According to RPBE, the CsCl-type NiAl Σ17 (410)[001] STGB (remark: not checked against measurements) has a W_sep (work of separation) of 2.94 J/m^2.
At the RPBE level, the (20-23)[1-210] symmetric tilt grain boundary in AlB2-type TiB2 (remark: not checked against measurements; the cut leaves faces that lie above the crystal's plain ones) shows a W_sep (work of separation) of 4.34 J/m^2.
According to RPBE, the Σ37 (750)[001] symmetric tilt grain boundary in bcc Ta (remark: not checked against measurements) has a W_sep (work of separation) of 3.58 J/m^2.
According to r²SCAN, the Σ29 (423)[11-2] symmetric tilt grain boundary in fluorite CoSi2 (remark: not checked against measurements; may include another fault beside the boundary; a lower structure may exist) has a W_sep (work of separation) of 2.82 J/m^2.
According to RPBE, the Σ43 (335)[1-10] symmetric tilt grain boundary in rock-salt TaC (remark: not checked against measurements) has a W_sep (work of separation) of 4.14 J/m^2.
At the RPBE level, the Rh2Si-terminated MnP-type RhSi(101) / 7.7 O atoms per nm² / Rh2Si-terminated MnP-type RhSi(101) junction (listed from the bottom up, close-packed rows parallel, the two leads twinned) (remark: the same calculation in r2SCAN missed its lab check; an idealized interface; the parted faces rebuild; a lower structure may exist) shows a W_sep (weakest cleavage plane) of 1.58 J/m^2.
According to GGA-PBEsol, the (221)[1-10] symmetrical tilt grain boundary in C11b WSi2 (remark: not checked against measurements) has a W_sep (work of separation) of 3.64 J/m^2.
At the RPBE level, the Σ3 (77-5)/(-1 -1 11)[1-10] asymmetric tilt grain boundary in fcc Rh (remark: not checked against measurements) shows a W_sep (work of separation) of 3.05 J/m^2.
At the RPBE level, the (31-41) twin interface in TaN (WC type) (remark: not checked against measurements) shows a W_sep (work of separation) of 2.71 J/m^2.
According to r²SCAN, a symmetric Σ33 (225) [1-10] tilt boundary in bcc molybdenum (remark: not checked against measurements) has a W_sep (work of separation) of 4.74 J/m^2.
According to GGA-PBEsol, the Σ41 (443)[1-10] symmetric tilt grain boundary in fcc Cu (remark: not checked against measurements; a lower structure may exist; may depend on the cell's size) has a W_sep (work of separation) of 2.91 J/m^2.
At the RPBE level, the C54 TiSi2(001)/TiSi2(001) interface with 6.8 C atoms/nm² (listed from the bottom up, close-packed rows parallel, with a the shortest axis and c the longest) (remark: the same calculation in r2SCAN missed its lab check; an idealized interface; a lower structure may exist) shows a W_sep (weakest cleavage plane) of 1.69 J/m^2.
According to RPBE, the Σ27 (552)[1-10] symmetric tilt grain boundary in CsCl-type IrAl (remark: not checked against measurements; a lower structure may exist; may depend on the cell's size) has a W_sep (work of separation) of 2.65 J/m^2.
At the r²SCAN level, the Σ27 (115)[1-10] symmetric tilt grain boundary in fluorite NiSi2 (remark: not checked against measurements) shows a W_sep (work of separation) of 2.50 J/m^2.
At the GGA-PBEsol level, the Σ25(710)[001] symmetric tilt boundary in an fcc Ir bicrystal (remark: not checked against measurements) shows a W_sep (work of separation) of 4.88 J/m^2.
According to r²SCAN, the Σ19 (32-50)[0001] symmetric tilt grain boundary in hcp Ru (remark: not checked against measurements; a lower structure may exist; the work of separation may be too high; may not be converged) has a W_sep (work of separation) of 5.46 J/m^2.
According to RPBE, the Σ25 (534)[11-2] symmetric tilt grain boundary in CsCl-type RuAl (remark: not checked against measurements) has a W_sep (work of separation) of 3.64 J/m^2.
According to GGA-PBEsol, the C54 TiSi2(001) / 7.7 N atoms per nm² / bcc Mo(110) junction (listed from the bottom up, matched at 4:11 surface cells, strained by up to 2%, each crystal's close-packed rows turned from the last one's by 13°, with a the shortest axis and c the longest) (remark: the same calculation in r2SCAN missed its lab check; an idealized interface; the parted faces rebuild; a lower structure may exist) has a W_sep (weakest cleavage plane) of 3.25 J/m^2.
According to r²SCAN, the bcc W(110)/W(110) interface with 3.5 × 10¹⁴ N atoms/cm² between the two sides (listed from the bottom up, close-packed rows parallel) (remark: this method missed its lab check; an idealized interface) has a W_sep (weakest cleavage plane) of 5.67 J/m^2.
According to GGA-PBEsol, the junction of (110)-oriented bcc molybdenum and (111)-oriented fcc copper with 7.8 atoms of fluorine per nm² between them (listed from the bottom up, matched at 11:14 surface cells, strained by up to 1.7%, each crystal's close-packed rows turned from the last one's by 4°) (remark: the same calculation in r2SCAN missed its lab check; an idealized interface) has a W_sep (weakest cleavage plane) of 1.78 J/m^2.
According to r²SCAN, the Σ43 (761)[-111] symmetric tilt grain boundary in fcc Al (remark: not checked against measurements; the work of separation may be too high) has a W_sep (work of separation) of 1.75 J/m^2.
At the GGA-PBEsol level, the Σ11 (77-1)/(-5-57)[1-10] asymmetric tilt grain boundary in diamond-cubic Si (remark: not checked against measurements; a lower structure may exist; may depend on the cell's size) shows a W_sep (work of separation) of 2.42 J/m^2.
At the RPBE level, the Σ9 (114)[1-10] symmetric tilt grain boundary in rock-salt HfN (remark: not checked against measurements; the cut leaves faces that lie above the crystal's plain ones) shows a W_sep (work of separation) of 2.28 J/m^2.
At the GGA-PBEsol level, the Σ5 (210)[001] symmetric tilt grain boundary in θ-CuAl2 (remark: not checked against measurements) shows a W_sep (work of separation) of 2.35 J/m^2.